compound	case	functional	remark	cation Bader charge averaged over cation layer 1 (layer 1 at the positive polar face) [e]	cation Bader charge averaged over cation layer 2 (layer 1 at the positive polar face) [e]	cation Bader charge averaged over cation layer 3 (layer 1 at the positive polar face) [e]	cation Bader charge averaged over cation layer 4 (layer 1 at the positive polar face) [e]	cation Bader charge averaged over cation layer 5 (layer 1 at the positive polar face) [e]	cation Bader charge averaged over cation layer 6 (layer 1 at the positive polar face) [e]
vacuum-separated HfO2 (101) slab containing 8 cation planes and constructed from the non-centrosymmetric orthorhombic structure (space group Pca2_1)	P ∥ c, 1 HF(ads) per face, 36 Å² cell	r2SCAN+rVV10	not checked against measurements	2.64	2.65	2.66	2.66	2.67	2.67